PBEsol on HSE06 geometries run on B1 magnesium oxide, N_O-v_O, charge 0, spin 1/2, about C2v symmetry, nucleus: Mg with 5 O at 2.02 to 2.10 Å, 3.12 Å from the atom with the most spin, mean of 2 alike finished: ²⁵Mg NQCC = 5.80 MHz, net spin within the atom's Voronoi cell = 0.119 electrons
HSE06 run on h-boron nitride (P6_3/mmc), Mg_B-v_N, at the measured lattice, charge -1, spin 1/2, about Cs symmetry, nucleus: Mg with 3 N at 1.91 to 2.34 Å, part of the defect, 2.36 Å from the atom with the most spin finished: ²⁵Mg NQCC = 17.8 MHz, η = 0.26, net spin within the atom's Voronoi cell = 0.089 electrons, site-projected net spin of s character (PAW sphere) = 0.013 electrons, p-projected spin magnetization within the atom's PAW sphere = 0.010 electrons, d-orbital spin population in the atom's PAW sphere = 0.002 electrons
PBEsol on HSE06 geometries run on zinc-blende GaP (F-43m), Mg on Ga's site next to O on P's site, charge -1, spin 1/2, about Cs symmetry, nucleus: Mg with 1 O at 2.00 Å and 3 P at 2.53 to 2.54 Å, part of the defect, 3.41 Å from the atom with the most spin finished: ²⁵Mg NQCC = -9.11 MHz, net spin within the atom's Voronoi cell = 0.040 electrons
PBEsol on HSE06 geometries run on c-indium oxide, Mg_In-N_O, charge +1, spin 1/2, on the In site with 6 O at a mean 2.19 Å, about C1 symmetry, nucleus: Mg with 5 O at 2.02 to 2.12 Å and 1 N at 2.34 Å, part of the defect, 2.34 Å from the atom with the most spin finished: ²⁵Mg NQCC = 11.0 MHz, net spin within the atom's Voronoi cell = 0.015 electrons